DFT results

Task: estimate the HSE result for a Si vacancy near the interface of Hf0.5Zr0.5O2/SiO2 on Si(001) (1.7 Å into the Si from interface 1, the upper (001) face of Si against SiO2, at a site bonded to 4 Si) (remark: one site in one model).
Answer: net magnetic moment (spin only) in charge state -1 1 Bohr magnetons, shortest Si-Si distance across the vacancy in charge state -1 3.25 Å and largest atomic Hirshfeld spin population, on Si, charge state -1 0.28 Bohr magnetons

Q: What does HSE give for the vacancy-phosphorus pair (V_Si–P_Ge) in zincblende SiGe (ordered compound, not a random alloy, M_tot(q = -1) = 2 μB, M_tot(q = -2) = 1 μB) (remark: the spin is unsure)?
A: The configuration coordinate displacement ΔQ for the -1/-2 transition is 2.68 amu^½ Å and the maximum atomic displacement between charge states -1 and -2 is 0.14 Å.